crystal  system  method  remark  saturation coverage (until sites run out or further molecules gain over 2.0 eV less than the first) [molecules per nm²]
bare Rh(111)  inhibitor layer of aniline (bound by aniline → C6H6N* + ½ H2), 0.99 nm² cell  rev-vdW-DF2//r2SCAN+rVV10  r2SCAN+rVV10 missed its lab check on layers' densities and losses; its electronic state is in doubt  3.0